Computed values

[rev-vdW-DF2] CuO4Sn3 in No. 99, under biaxial strain of -0.5% in the (001) plane: unit-cell parameter a = 3.825 Å, lattice constant c = 9.116 Å, volumetric mass density = 6.021 g/cm^3, nearest-neighbor distance averaged over all atoms = 2.130 Å, d_min(Sn–first shell) = 2.236 Å, largest Sn–ligand distance in the first coordination shell = 2.253 Å